Computed values

PBEsol on r2SCAN+rVV10 geometries predicts that an unsupported (011) nanosheet comprising 8 cationic layers of orthorhombic Pca21-HfO₂ ([001] polar axis, 1×2 in-plane supercell, 1 extra O²⁻ on the positive surface and 1 missing from the negative surface per 74 Å²) (remark: not checked against measurements; rough, as the bare film leaves this phase) has a formation energy per surface charge pair, referenced to the bare film (negative values are favorable) of 2.279 eV.

r2SCAN gives a Zn atom (bonded to 4 O; 2.51 Å from the defect) at interstitial H (charge +1; as a hydroxyl; nearest metals Zn at 2.5 Å, In at 2.6 Å, Ga at 2.6 Å, In at 2.7 Å and In at 3.0 Å) in amorphous indium gallium zinc oxide with an atomic ratio of In:Ga:Zn = 4:1:1 (remark: such values missed their lab check; a learned potential made the glass) a QCC C_Q for Zn-67 of 21.0 MHz and an electric-field-gradient (EFG) asymmetry η of 0.76.

rev-vdW-DF2//r2SCAN+rVV10 gives the reaction [C5H9O2]* + MoCl5 → Cl* + [C5H9O2]MoCl4* at a full inhibitor layer of pivalic acid (bound by tBuCOOH → C5H9O2* + ½ H2; 3.9 per nm²), less one molecule per cell, on clean TiN(100) (1.78 nm² surface unit cell) (remark: not checked against measurements; from a constrained structure, not a true saddle) a transition-state energy referenced to the reactants at infinite separation of 1.65 eV.

transition-state theory on ωB97M-V//r2SCAN+rVV10 gives the reaction O-H* + MoO2Br2 → O-MoO2Br* + HBr on model native oxide of Mo: a-MoO₃, 4.1 OH nm⁻² (in-plane cell area 1.46 nm², pressure of the gas 10 Pa) (remark: r2SCAN+rVV10 missed its lab check on sticking probabilities; an upper limit; from a constrained structure, not a true saddle; one patch of a glass that a learned potential made; with estimated vibrations) a base-10 logarithm of the per-site net rate in s⁻¹ at 150 °C, assuming no competing reactions of -5.7, a base-10 logarithm of the per-site net rate in s⁻¹ at 250 °C, assuming no competing reactions of -4.8, a base-10 logarithm of the per-site net rate in s⁻¹ at 350 °C, assuming no competing reactions of -4.2 and a base-10 logarithm of the per-site net rate in s⁻¹ at 450 °C, assuming no competing reactions of -3.7.

HISS + transition-state theory with r2SCAN prefactors gives H at an interstitial site in amorphous InGaZnO₄ formed by cooling at 270 K/ps (168-atom supercell, sample 5) (remark: a learned potential made the glass; the activation energy is too high, to judge by measurements; the highest saddle's energy is only estimated) a log10 of the defect diffusion coefficient in cm²/s at 100 °C, with the Fermi level at the CBM and trapping at charge -1 of -25.5, a log10 of the defect diffusion coefficient in cm²/s at 200 °C, with the Fermi level at the CBM and trapping at charge -1 of -20.1, a log10 of the defect diffusion coefficient in cm²/s at 300 °C, with the Fermi level at the CBM and trapping at charge -1 of -16.5 and a log10 of the defect diffusion coefficient in cm²/s at 400 °C, with the Fermi level at the CBM and trapping at charge -1 of -14.0.

ωB97M-V//ωB97X-D3(BJ) predicts that the reaction ReO₃(OH)(g) + e⁻ → ReO₃(g) + OH⁺(g) + 2e⁻ (remark: not checked against measurements) has a thermochemical threshold at 0 K of 17.48 eV.

r2SCAN+rVV10 predicts that wurtzite AlN with Mg on 4.17% of the cation sites and Hf on 4.17% of the cation sites (stress-free, one quasi-random Al44Mg2Hf2N48 cell, lowest unconstrained path found for polarization reversal in 48 formula units) (remark: not checked against measurements) has a ferroelectric switching barrier of 87.1 meV per formula unit.

PBEsol ΔSCF on r2SCAN+rVV10 geometries predicts that an I atom (in H2ISi; bonded to Si, and to Zr of the surface) of reacted SiH2I2 (split into H2ISi (on O and Zr) and I (on Zr)) on ZrO₂(1̄11) (monoclinic, clean surface) (0.75 nm⁻² coverage) (remark: its lab check passed, but had no case like this; other products may be lower) has an I 3d5/2 BE (vs. E_vac of the adsorbate-free surface, one-point calibration to experiment) of 625.50 eV.

LAK on r2SCAN geometries gives an O atom (bonded to 3 In and 1 Zn; 3.94 Å from the defect) at interstitial H (charge -1; as a hydroxyl; nearest metals Zn at 2.4 Å, Zn at 2.5 Å, In at 2.5 Å, In at 2.6 Å and In at 2.7 Å) in amorphous In-Zn oxide (In:Zn = 1:1) (remark: such values missed their lab check; a learned potential made the glass; it may ionize in a larger cell; metals trap two of the electrons, and in HSE06 such forms are almost never as stable as charge +1; includes a lasting rearrangement of the glass) a ¹⁷O C_Q of 2.71 MHz.

rev-vdW-DF2 predicts that Rh(CO) adsorbed on Rh(111) precovered with 9.9 AlCl per nm² (1.01 nm² cell) (remark: the surface itself rearranges; the layer rearranges into a higher form than its reference, and a lower one may exist) has a nearest-neighbor distance from adsorbate Rh to surface Rh of 2.66 Å, an internal Rh-C bond length of the adsorbate of 1.87 Å and an internal C-O bond length of the adsorbate of 1.15 Å.

rev-vdW-DF2//r2SCAN+rVV10 gives the reaction [C4H10O3Si]H* + MoCl5 → [C4H10O3Si]MoCl4* + HCl at a full inhibitor layer of butyltrihydroxysilane (bound by Si(nBu)(OH)3 → SiC4H11O3* + ½ H2; 5.4 per nm²) on clean W(110) (1.48 nm² surface unit cell) (remark: not checked against measurements) a reaction energy to the fully separated products, referenced to the separated reactants of 0.94 eV.

r2SCAN predicts that an O atom (bonded to 1 In and 2 Ga; 2.60 Å from the defect) at interstitial H (charge -1; as H on metal; nearest metals Ga at 1.5 Å, Ga at 2.5 Å, In at 2.6 Å, In at 3.0 Å and In at 3.1 Å) in amorphous indium gallium zinc oxide with an atomic ratio of In:Ga:Zn = 2:2:1 (remark: such values missed their lab check; a learned potential made the glass; usually not the lowest form at this charge; includes a lasting rearrangement of the glass) has a ¹⁷O C_Q of 4.69 MHz and an electric-field-gradient (EFG) asymmetry η of 0.34.

HSE06 predicts that an O dangling bond (single Ge back-bond) near GeO₂ on Ge(001), model no. 2 (4.3 Å into the a-GeO₂ from interface 2) (remark: one site in one model; one charge is only metastable; this method missed its lab check) has a 0/-1 CTL with respect to the VBM of Ge of -1.03 eV.

scalar-relativistic ωB97M-V gives a pair of neutral V and Co atoms in vacuum (lowest-energy electronic solution found, vs. two non-interacting atoms) (remark: not checked against measurements) an interaction potential at an internuclear distance of 1.8 Å of 0.152 eV.

HSE06 on r2SCAN geometries gives an O atom (bonded to 3 In; 2.79 Å from the defect) at an O vacancy holding two H (charge +2; as one H on metal and a hydroxyl; the missing O was bonded to 2 In and 2 Ga; nearest metals Ga at 2.0 Å, In at 2.2 Å, Ga at 2.2 Å, In at 2.7 Å and Ga at 3.4 Å) in In-Ga-O in the amorphous phase (In:Ga at. ratio 3:1) (remark: such values missed their lab check; a learned potential made the glass) a ¹⁷O C_Q of 5.59 MHz.

r2SCAN predicts that an aluminum interstitial in cubic BAs (defect charge of +1) (remark: rough, as its electronic state depends on the k-points) has a nearest-neighbor Al–B distance of 2.10 Å, a spring constant for stretching between aluminum and the closest boron atom of 7.2 eV/Å², an Al–B distance (2nd to 4th nearest B atoms) of 2.12 Å, a bond-stretching force constant between aluminum and each of its 2nd to 4th closest boron atoms of 6.8 eV/Å², a shortest Al–As distance around Al (×6) of 2.54 Å and a k_stretch(Al–As) for the 6 nearest As atoms of 5.5 eV/Å².

As measured, Si (Fd-3m) has a defect level above the valence band of 0.75 eV (for Mn, donor (0/+), interstitial) and a defect level below the conduction band of 0.43 eV (for Mn, donor, interstitial). DD-r2SCAN gives interstitial Mn in diamond cubic Si (Fd-3m) (net spin 4 μB at charge +1 and 3 μB at charge 0) a donor level (0/1+) above Ev of 0.82 eV and a donor ionization energy (0/1+) of 0.33 eV.

r2SCAN gives the complex formed by a germanium dopant on a silicon site and an oxygen vacancy in low quartz (SiO₂) (defect charge of 0) (remark: such values missed their lab check) an initial-state O 1s core-level shift ΔEB with respect to the perfect crystal for the atom at 3.3 Å from the defect centre of 0.10 eV, an initial-state O 1s core-level shift ΔEB with respect to the perfect crystal for the atom at 3.4 Å from the defect centre of -0.07 eV, an initial-state O 1s core-level shift ΔEB with respect to the perfect crystal for the atom at 3.5 Å from the defect centre of 0.04 eV and an initial-state O 1s core-level shift ΔEB with respect to the perfect crystal for the atom at 3.7 Å from the defect centre of 0.06 eV.

PBEsol predicts that TiO₂ in the rutile structure with Ge occupying 1 of the Ti sites in 8 formula units ((110) layer, 0% equibiaxial strain, C2/m monodomain, rutile aristotype axes a ≤ b, constant-strain conditions at 0 K) (remark: the same calculation in r2SCAN+rVV10 missed its lab check; for one orientation of the dopants; undoped rutile TiO2 comes out much too soft) has an average static permittivity ⟨εs⟩ of 162, a static εr perpendicular to the film surface of 98.4, a static dielectric constant along a of 141, a static dielectric constant along b of 141 and a static relative permittivity along the c axis of 202.

r2SCAN gives P63mc 4H-SiC with 2.08% N occupancy of the C sublattice (1.0×10²¹ cm⁻³) (periodically repeated neutral dopants, k site coordinated by 4 Si, r2SCAN lattice constants of the pristine host, site symmetry 3m, no SOC) (remark: not checked against measurements; another form is close in energy, and other methods may prefer it) a Fermi level referenced to the CBM in the charged, jellium-compensated undoped cell with as many conduction electrons of 0.332 eV.

dielectric-dependent range-separated hybrid r2SCAN gives an adatom of Mo on the Se face on free-standing monolayer MoSSe (Janus 2H) (remark: the same atoms are lower as another defect; such values missed their lab check) a donor level (0/1+) above Ev of 1.20 eV, a donor ionization energy (0/1+) of 1.39 eV, a CTL (+1/0) w.r.t. vacuum of -5.14 eV, an acceptor ionization energy (1−/0) of 2.74 eV, an acceptor level (1−/0) below Ec of -0.15 eV and a CTL (0/-1) w.r.t. vacuum of -3.59 eV.

RPBE predicts that ordered C-for-In substitution (1 per 8 In sites) in InP (F4̄3m, #216) (cell formula In₇CP₈, SG F4̄3m, charge 0, shear plane (111), shear direction [112̄], other σij = 0) (remark: not checked against measurements; earlier instabilities weren't tested) has an ideal shear strength (first maximum of the true stress) of 2.53 GPa and an engineering shear strain at peak shear stress of 21 %.

r2SCAN+rVV10 predicts that (diisopropylamino)silane adsorbed on a full inhibitor layer of aniline (bound by aniline → C6H6N* + ½ H2; 1.9 per nm²) on bare Ru(0001) (1.57 nm² cell) has a shortest distance from the molecule's Si to the surface's Ru of 2.34 Å, a height of the precursor Si atom above the topmost heavy atom of the undisturbed layer of -0.4 Å and a net Bader charge of the adsorbed molecule of 0.14 e.

HSE06 predicts that Cl_O in amorphous In-Ga-Zn-O (In:Ga:Zn = 4:2:3) (nearest neighbors of the original O atom: Ga (1.82 Å), Zn (1.97 Å), Zn (2.02 Å), In (2.26 Å), EF = EC, vs. ½Cl₂ and ½O₂) (remark: a learned potential made the glass; not checked against measurements; one site in one model; includes a lasting rearrangement of the glass) has a formation energy in charge state +1 of 1.92 eV and a formation energy in charge state -1 of 3.50 eV.

ωB97M-V//ωB97X-D3(BJ) gives gaseous MnOCl2 (name: dichlorooxomanganese) a spin multiplicity of the ground state of 4.

r2SCAN+rVV10 predicts that the reaction Sb (adatom) + As (top layer) → Sb (top layer) + As (adatom) (an adatom's exchange into the top layer) on clean Si(001)-2×1, with its top layer of As (2.36 nm² cell) (remark: not checked against measurements) has an energy of reaction of 1.26 eV and an E_rxn to the product, at the best site located of 0.38 eV.

r2SCAN gives interstitial N in β-Ga2O3 (C2/m) (net spin 2 μB at charge +1 and 1 μB at charge 0, in a metastable form at charge +1) a ΔQ (+1/0) of 2.41 amu^½ Å and a peak atomic displacement for the +1/0 charge-state pair of 0.20 Å.

rev-vdW-DF2 gives the band of the O-H stretch of hydrogen-bonded OH bonded to Si (3 modes per cell) at the reacting site before the step O-H* + SiMe3(NMe2) → O-SiMe3* + HNMe2 on 4H-SiC(0001) with one Si–OH bond at every outermost Si atom (1.0 nm² supercell) (remark: not checked against measurements; an idealized termination) an infrared intensity I⊥ (per cell, field perpendicular to the surface plane) of 27 km/mol.

harmonic transition-state theory on optB88-vdW//rev-vdW-DF2 predicts that the surface step Ni(CH₂CHCH₂)₂* + O* → Ni(CH₂CHCH₂)(CH₂CHCH)* + OH* on the (111) face of nickel (remark: the same calculation in rev-vdW-DF2 missed its lab check on barriers) has a log10 k_fwd (s⁻¹ per site, unit coverages) at 200 °C of 3.1, a log10 k_fwd (s⁻¹ per site, unit coverages) at 300 °C of 4.9, a log10 k_fwd (s⁻¹ per site, unit coverages) at 400 °C of 6.2 and a log₁₀(k_−1/s⁻¹), reverse step, per site with θ = 1 for each reacting adsorbate, T = 300 °C of 1.7.

RPBE on r2SCAN+rVV10 geometries gives one titanium atom on an unsupported 1H-MoSe₂ monolayer with a pair of selenium vacancies stacked directly above one another in the two faces (remark: the same calculation in r2SCAN+rVV10 missed its lab check) an E_ads at the most favorable site, referenced to the isolated atom, positive for binding of 4.37 eV, an ETS (through-sheet penetration, free atom = 0) of -2.10 eV, a ΔE at the most stable site, relative to an adatom on the defect-free sheet of -2.78 eV and an energy change from an adatom on the pristine sheet to the transition state for crossing the sheet of -0.51 eV.

LDA predicts that wurtzite AlN with In on 16.7% of the cation sites ((0001) film at 0% biaxial strain, one quasi-random Al40In8N48 cell, single domain) (remark: not checked against measurements) has an elastic constant C11 of 357 GPa, an elastic constant C12 of 137 GPa, an elastic constant C13 of 110 GPa, an elastic constant C33 of 355 GPa and an elastic constant C44 of 99 GPa.

CCSD(T)//PBE0-D3(BJ) gives the gas-phase reaction SiCl2I2 → SiCl2 + I2 (remark: not checked against measurements) a reaction enthalpy ΔrH at T = 298 K of 282.8 kJ mol⁻¹.